Calculated properties

amorphous InGaZnO4 with 6.9 OH per nm², band of the umbrella of CH3 bonded to Sn (3 modes per cell) at the reacting site before the step O-SnMe3* + H2O → O-SnMe2(OH)* + CH4 (earlier: SnMe4 binds at O-H and loses Me as CH4), 1.2 nm² cell | rev-vdW-DF2 (remark: such values missed their lab check in r2SCAN+rVV10; one small patch, and a learned potential made the glass) | harmonic vibrational frequency (intensity-weighted average): 1161 cm-1
amorphous mixed oxide of indium, gallium and zinc in the atomic proportions 1:2:1, In atom (bonded to 4 O; to 6 O without the defect; 3.82 Å from the defect) at an O vacancy holding one H (charge -1; as H on metal; the missing O was bonded to 1 In and 2 Ga; nearest metals Ga at 1.9 Å, Ga at 1.9 Å, Zn at 3.0 Å, Ga at 3.1 Å and Ga at 3.2 Å) | HSE06 on r2SCAN geometries (remark: such values missed their lab check, which had only other elements; a learned potential made the glass; it may ionize in a larger cell; metals trap two of the electrons, and in HSE06 such forms are almost never as stable as charge +1; includes a lasting rearrangement of the glass) | QCC C_Q for In-115: 244 MHz
hydroxylated cubic bixbyite In$_2$O$_3$(111) with 3.4 bridging OH groups per nm², reaction O-InCl2* + H2O → O-InCl(OH)* + HCl (co-reactant's ligand exchange; following O-H* + InCl3 → O-InCl2* + HCl; the grafted In is bonded to one O and one OH of the surface), surface cell area 1.78 nm² | transition-state theory on HSE06-D3(BJ)//r2SCAN+rVV10 (remark: r2SCAN+rVV10 missed its lab check on barriers; a higher saddle may lie on the way; the products lie above the transition state; the saddle may be that of another motion) | decadic logarithm of the rate per available site in 1/s, from the gas phase over the barrier, at 1 Torr and 200 °C: -3.5 | decadic logarithm of the rate per available site in 1/s, from the gas phase over the barrier, at 1 Torr and 300 °C: -2.3 | decadic logarithm of the rate per available site in 1/s, from the gas phase over the barrier, at 1 Torr and 400 °C: -1.4 | log10(k/s⁻¹) from the adsorbed state at 100 °C: -7.4 | log10(k/s⁻¹) from the adsorbed state at 200 °C: -2.8 | log10(k/s⁻¹) from the adsorbed state at 300 °C: 0.3
cubic yttrium oxide (Ia$\bar{3}$), $\mathrm{Ge_{Y}}$-$\mathrm{Ge_{Y}}$ associate, charge +1, spin 1/2, on the Y site with 6 O at a mean 2.28 Å and the Y site with 6 O at a mean 2.28 Å, about C1 symmetry, nucleus: Ge with 3 O at 1.82 to 1.89 Å, part of the defect and with the most spin | PBEsol on HSE06 geometries (remark: this charge is never the stable one) | spin density integrated over the atom's Voronoi cell: 0.437 electrons